Simulation summary

crystal & symmetry & theory & remark & onset of direct absorption at 1 per μm [eV] & calculated onset above band gap [eV] & onset of direct absorption at 10 per μm [eV] & direct absorption at 589 nm [per μm] & efficiency of an ideal solar cell 0.5 μm thick by direct absorption [%] \\
\hline
Na$_3$LiTi$_2$F$_{12}$ & P$\bar{4}$2$_1$c & r2SCAN shifted to the HSE06 gap & - & 7.26 & 0.04 & 7.34 & 0.00 & 0.0 \\
Al2O3 & R-3 & r2SCAN shifted to the HSE06 gap & - & 7.91 & 0.04 & 8.48 & 0.00 & 0.0 \\
SrLaMgTaO$_6$ & Pc & r2SCAN shifted to the HSE06 gap & - & 5.96 & 0.13 & 6.15 & 0.00 & 0.0 \\
BaPuCl6 & R-3 & r2SCAN+rVV10 shifted to the HSE06 gap & - & 2.95 & 0.13 & 4.00 & 0.00 & 2.9 \\
K$_3$PmDy$_2$Se$_6$ & C2/m & r2SCAN+rVV10 shifted to the HSE06 gap & 4f levels left out & 3.42 & 0.74 & 3.54 & 0.00 & 1.3 \\
O3-NiO$_2$ & - & r2SCAN+U+rVV10 shifted to the HSE06 gap & - & 2.89 & 0.33 & 3.06 & 0.00 & 5.1 \\
CsTlMgBr$_6$ & P312 & r2SCAN+rVV10 shifted to the HSE06 gap & - & 2.83 & 0.05 & 3.07 & 0.00 & 6.6 \\
C$_{14}$H$_{14}$N$_4$O$_2$ & P$\bar{1}$ & r2SCAN+rVV10 shifted to the HSE06 gap & - & 4.88 & 0.04 & 4.93 & 0.00 & 0.0 \\
NASICON-type NaTi$_2$(PO$_4$)$_3$ & - & r2SCAN shifted to the HSE06 gap & - & 4.49 & 0.22 & 4.68 & 0.00 & 0.0 \\
K$_2$TlFeF$_6$ & P2$_1$/c & r2SCAN+U shifted to the HSE06 gap & - & 4.20 & 0.03 & 5.18 & 0.00 & 0.0 \\
Sr7CaPt2O12 & R32 & r2SCAN shifted to the HSE06 gap & - & 4.23 & 0.19 & 4.52 & 0.00 & 0.0 \\
CaMnO$_2$Br & C2/m & r2SCAN+U shifted to the HSE06 gap & - & 2.97 & 0.15 & 3.53 & 0.00 & 4.5 \\
HgNpGe$_2$O$_8$ & C2/m & r2SCAN shifted to the HSE06 gap & - & 3.16 & 0.17 & 3.95 & 0.00 & 3.1 \\
Ca$_4$GeS$_5$ & I4 & r2SCAN shifted to the HSE06 gap & - & 3.36 & 0.43 & 3.36 & 0.00 & 1.7 \\
monoclinic Ga$_2$O$_3$ & - & r2SCAN shifted to the HSE06 gap & - & 4.28 & 0.09 & 5.39 & 0.00 & 0.0 \\
SrHgZnF6 & P-31c & r2SCAN shifted to the HSE06 gap & - & 5.50 & 0.57 & 6.84 & 0.00 & 0.0 \\